1. Na3Cu5O4 in Cm: GW (G₀W₀@PBE) theoretical minimum direct band gap 1.904 eV
2. PbSiGe$_2$ in P3m1: PET-OMat-S (machine-learned potential) (remark: without LO-TO splitting) highest-frequency Γ mode without LO–TO splitting 340 cm-1